monoclinic Fe1 K1 Se2(100) surface (C2/c) | r²SCAN+rVV10 | surface energy 0.5 J m-2
Sc5Hf3Ni8 (Pm-3m), (110) surface, no spin | GGA-PBEsol | surface energy 1.6 J m-2